| Crystal | Space group | Functional | Density of states within about 0.4 eV of the Fermi level [states/eV per atom] | Spin polarisation near the Fermi level [%] | Largest spin moment on one atom [μB] |
|---|---|---|---|---|---|
| NbCrP | #62 | PBE | 0.791 | 18.24 | 1.222 |